Calculated properties

Au$_5$Cu$_6$Zn [Immm, no. 71], Hg at the Au position (site 2 of 3), 1 in 15 by r2SCAN+D3(BJ)-ATM → density of states within about 0.4 eV of the Fermi energy 0.281 states/eV per atom
Ta$_4$Mo, (001)-oriented film, about 8 Å thick ({100} on the underlying cubic axes) by PBEsol → vacuum work function 4.0 eV